At the r2SCAN+D3(BJ) level, Pt4NbSe8Te2 (#156) shows a density of states within about 0.4 eV of the Fermi level of 0.306 states/eV per atom, a shear modulus (Hill average) of 26.53 GPa, a Young's modulus (Hill average) of 65.83 GPa, an elastic constant C11 of 152.2 GPa, an elastic constant C12 of 47.42 GPa and an elastic constant C13 of 26.09 GPa. According to HSE06, AuCuV10 (#12) (+4.5% shear strain between [010] and [100]) has a density of states within about 0.4 eV of the Fermi level of 0.668 states/eV per atom, an energy relative to the unstrained cell of 5.470 meV/atom and a shear stress of 2.946 GPa. At the HSE06 level, Cu2C3S3 (#2) (at 6 GPa) shows a density of states within about 0.4 eV of the Fermi level of 0.132 states/eV per atom. According to HSE06, NiCoCr6Mo2Nb2 (#10) has a density of states within about 0.4 eV of the Fermi level of 0.721 states/eV per atom. At the HSE06 level, Sn4TaS6Se4 (#156) shows a density of states within about 0.4 eV of the Fermi level of 0.123 states/eV per atom. According to GGA-PBEsol, VO2 (#63) (+2.25% biaxial strain in the (001) plane, other dimensions held) has a density of states within about 0.4 eV of the Fermi level of 0.428 states/eV per atom, a spin polarisation near the Fermi level of 86.54 %, a largest spin moment on one atom of 1.587 μB, an energy relative to the unstrained cell of 9.829 meV/atom and a mean in-plane stress, positive in tension of 6.379 GPa. According to r2SCAN-L, Sn4S4SeTe3 (#156) has a density of states within about 0.4 eV of the Fermi level of 0.256 states/eV per atom. At the r2SCAN+SOC level, ZnIr2Fe (#123) (+3% biaxial strain in the (001) plane) shows a density of states within about 0.4 eV of the Fermi level of 0.706 states/eV per atom, a largest spin moment on one atom of 3.068 μB and a largest orbital moment on one atom, in size of 0.090 μB. When CrN (phase not stated) is measured, the ordered moment is 2.36 μB (for Cr, 4.2 K, low-temperature distorted phase, neutron diffraction). According to WC, CrN (I4/mmm) has a density of states within about 0.4 eV of the Fermi level of 0.781 states/eV per atom and a largest spin moment on one atom of 2.033 μB. At the GGA-PBEsol level, Co2Ti2SiGe (#6) (Pm order with 58% unlike pairs) shows a density of states within about 0.4 eV of the Fermi level of 0.768 states/eV per atom and an energy relative to the Pmc21 order with 25% unlike pairs of -0.042 meV/atom. At the r2SCAN+rVV10 level, NbZrSe3Te (#6) (-3% biaxial strain in the (001) plane) shows a density of states within about 0.4 eV of the Fermi level of 0.459 states/eV per atom, an energy relative to the unstrained cell of 20.39 meV/atom and a mean in-plane stress, positive in tension of -4.609 GPa. At the GGA-PBEsol level, Cr3Ti2Sc (#123) (remark: doubtful) shows a density of states within about 0.4 eV of the Fermi level of 1.286 states/eV per atom and a largest spin moment on one atom of 2.439 μB. According to r²SCAN, MgRuAgIn (P-42m) has a density of states within about 0.4 eV of the Fermi level of 0.390 states/eV per atom. According to mBEEF, NiZrGe (#62) has a density of states within about 0.4 eV of the Fermi level of 0.441 states/eV per atom. At the GGA-PBEsol level, Cu5AuAg2 (#74) shows a density of states within about 0.4 eV of the Fermi level of 0.272 states/eV per atom and an energy relative to the Cmmm order of -9.341 meV/atom. According to r²SCAN, Pd2TiZrSi2 (#115) (P-4m2 order with 33% unlike pairs) has a density of states within about 0.4 eV of the Fermi level of 0.701 states/eV per atom and an energy relative to the P-4m2 order with 100% unlike pairs of 567.2 meV/atom. At the GGA-PBEsol level, Ta3Hf2Cr3C8 (#10) (+4.5% uniaxial strain along [001], other dimensions held) (remark: doubtful) shows a density of states within about 0.4 eV of the Fermi level of 0.504 states/eV per atom, a spin polarisation near the Fermi level of 33.71 % and an energy relative to the unstrained cell of 32.17 meV/atom. According to GGA-PBEsol, AlCr2Hf2C3 (#194) has a density of states within about 0.4 eV of the Fermi level of 0.514 states/eV per atom, a spin polarisation near the Fermi level of 32.78 % and a largest spin moment on one atom of 1.574 μB. At the r²SCAN level, RuHfGe (#62) (-1% biaxial strain in the (100) plane) shows a density of states within about 0.4 eV of the Fermi level of 0.366 states/eV per atom, an energy relative to the unstrained cell of 4.245 meV/atom and a mean in-plane stress, positive in tension of -4.055 GPa. According to mBEEF, Al4GaInSb2As4 (#12) has a density of states within about 0.4 eV of the Fermi level of 0.408 states/eV per atom. At the vdW-DF2 level, AlZn5Ag2 (#55) (+3% biaxial strain in the (010) plane, other dimensions held) shows a density of states within about 0.4 eV of the Fermi level of 0.301 states/eV per atom. According to r²SCAN, AlIn5N4P2 (#156) (-2% uniaxial strain along [11-20]) has a density of states within about 0.4 eV of the Fermi level of 0.082 states/eV per atom, an energy relative to the unstrained cell of 2.264 meV/atom and a uniaxial stress, positive in tension of -2.041 GPa. According to r2SCAN+SOC, CaZrN2 (Imma) has a density of states within about 0.4 eV of the Fermi level of 0.092 states/eV per atom. According to GGA-PBEsol, Fe2Pd3Au (P4/mmm) (spins alternating (110) planes) has a density of states within about 0.4 eV of the Fermi level of 1.315 states/eV per atom, a largest spin moment on one atom of 2.939 μB and an energy relative to the ferromagnetic start of 188.7 meV per Fe atom. According to r²SCAN, Ta6VFe (Pmmm) has a density of states within about 0.4 eV of the Fermi level of 1.014 states/eV per atom, a spin polarisation near the Fermi level of -6.55 %, a largest spin moment on one atom of 1.407 μB and an energy relative to the I4/mmm order of -23.50 meV/atom. According to r²SCAN, Al2Ir2Fe2MnTi (#115) (P-4m2 order with 67% unlike pairs) (remark: doubtful: the cells may be in different spin or electronic states, so their differences needn't come from the stated change) has a density of states within about 0.4 eV of the Fermi level of 0.455 states/eV per atom and a spin polarisation near the Fermi level of 6.86 %. According to LDA, MoTaSeTe3 (P3m1) has a density of states within about 0.4 eV of the Fermi level of 0.476 states/eV per atom and a largest spin moment on one atom of 0.000 μB. According to rMS-RPBEl, PdNi6In3Sn2 (P-3m1) has a density of states within about 0.4 eV of the Fermi level of 0.522 states/eV per atom. At the LDA level, TaNbSe (P4mm) (P4mm order with 54% unlike pairs) shows a density of states within about 0.4 eV of the Fermi level of 0.608 states/eV per atom. According to r2SCAN+D3(BJ), 4Hb-TaS2 (+0.5% biaxial strain in the (0001) plane) has a density of states within about 0.4 eV of the Fermi level of 0.512 states/eV per atom, an energy relative to the unstrained cell of 0.752 meV/atom and a mean in-plane stress, positive in tension of 1.253 GPa. At the HSE06 level, NiPt7Ge4 (#12) (on the lattice of Co7NiGe4) (remark: doubtful: it relaxed to a cell whose proportions differ from the given one's by over 8%) shows a density of states within about 0.4 eV of the Fermi level of 0.292 states/eV per atom. According to GGA-PBEsol, RuTiBaO6 (#149) has a density of states within about 0.4 eV of the Fermi level of 0.403 states/eV per atom, a spin polarisation near the Fermi level of 67.54 % and a largest spin moment on one atom of 1.285 μB.